Simulation summary

Task: estimate the PBEsol result for the band of the antisymmetric N-H stretch of hydrogen-bonded NH2 bonded to Si (one mode per cell) at the reacting site after the step N-H* + Ru(EtCp)(dmpd) → N-Ru(EtCp)* + Hdmpd (dmpd = 2,4-dimethylpentadienyl) on β-Si3N4(0001) with 6.0 NH2 and 6.0 NH per nm² (1.5 nm² cell) (remark: the product may have lower forms).
Answer: average length of the stretching bonds 1.026 Å

Q: What does r²SCAN+rVV10 give for the band of the symmetric C-H stretch of CH3 bonded to Si (mixed with the symmetric C-H stretch of CH3 bonded to Ga; one mode per cell) at the reacting site after the step Ga(CH3)3(g) → Ga(CH3)2* + CH3* (at two bonded surface atoms (bare Si and bare Si)) on Si(110) covered with hydrogen except at the reacting site (lateral cell size 1.3 nm²) (remark: the product may have lower forms)?
A: The average length of the stretching bonds is 1.094 Å, the Cartesian interatomic force constant along the bond is 30.0 eV/Å² and the participation of the named motion in the band is 58 %.

Q: What does PBEsol give for the band of the O-H stretch of weakly hydrogen-bonded OH bonded to three La (the higher in wavenumber of 2 such; one mode per cell) at the reacting site after the step O-HfCl3* + H2O → O-HfCl2(OH)* + HCl (earlier: HfCl4 binds at O-H and loses Cl as HCl) on hydroxylated (0001) face of La2O3 in the hexagonal phase with an areal density of 10.0 OH per nm² (lateral cell size 1.2 nm²) (remark: one of several forms of this termination; the product may have lower forms)?
A: The average length of the stretching bonds is 0.978 Å.

Task: estimate the rev-vdW-DF2 result for the band of the C-H stretch of CH bonded to two C and Co (5 modes per cell) at the reacting site after the step CoCp(CO)2 → Co(C5H5)(CO)* + CO* on bare Rh(111) (1.0 nm² cell) (remark: the product may have lower forms).
Answer: average length of the stretching bonds 1.089 Å